Calculated properties

When Bi_Ti in delta′-dititanium nitride in I4₁/amd (site fraction 1/20) is calculated with PBEsol, the density of states within about 0.4 eV of the Fermi energy is 0.591 states/eV per atom.
When Bi_Ge (4-fold site) in Sr₂MgRh₄Ge₃ in C222 (site fraction 1/9) is calculated with r2SCAN, the density of states within about 0.4 eV of the Fermi energy is 0.420 states/eV per atom.
We ran PBEsol on Oᵢ[0] in Rh₂CuAgAl₈ in P1̄ (calculated in a cell of 24 atoms) and found that its density of states within about 0.4 eV of the Fermi energy is 0.261 states/eV per atom.
When LaAg₅ in P6/mmm is calculated with PBEsol, the density of states within about 0.4 eV of the Fermi energy is 0.617 states/eV per atom.
We ran LDA on V_B[0] (site 2 of 2) in InB₄Sb₅ in Cm (calculated in a cell of 30 atoms) and found that its density of states within about 0.4 eV of the Fermi energy is 0.205 states/eV per atom.
We ran TM on Teᵢ[0] in Sc₇As₂Te₂ in Imm2 (calculated in a cell of 33 atoms) (remark: doubtful: the average over energy may be far from the value at the Fermi level itself, and can even change the other way) and found that its density of states within about 0.4 eV of the Fermi energy is 0.853 states/eV per atom.
We ran optB86b-vdW on Sc₃Cu₂Al₇ in C2/m and found that its density of states within about 0.4 eV of the Fermi energy is 0.421 states/eV per atom.
We ran vdW-DF-C09 on IrNiCu₅ in Cm and found that its density of states within about 0.4 eV of the Fermi energy is 0.699 states/eV per atom.
We ran r2SCAN on Mo_W[0] (next to 4 Mo and 4 W) in TaW₂Mo in F4̄3m (calculated in a cell of 32 atoms) and found that its density of states within about 0.4 eV of the Fermi energy is 0.437 states/eV per atom.
We ran PBEsol on V_Ti[0] (site 1 of 3) in Ti₅Ga₂Sn in Fmmm (calculated in a cell of 32 atoms) and found that its density of states within about 0.4 eV of the Fermi energy is 1.185 states/eV per atom.
We ran r2SCAN+rVV10 on Ir_Al[0] in VIrCoAl in F4̄3m (calculated in a cell of 32 atoms) and found that its density of states within about 0.4 eV of the Fermi energy is 0.483 states/eV per atom, its net μ_spin per cell is 17.97 Bohr magnetons and its maximum spin magnetic moment on a single atom is 1.700 Bohr magnetons.
We ran BEEF-vdW on Cu_Ni in Pt₃Ni in Pmmm (site fraction 1/8) and found that its density of states within about 0.4 eV of the Fermi energy is 1.453 states/eV per atom, its spin polarisation in the vicinity of the Fermi level is -20.74 %, its net μ_spin per cell is 10.29 Bohr magnetons and its maximum spin magnetic moment on a single atom is 0.690 Bohr magnetons.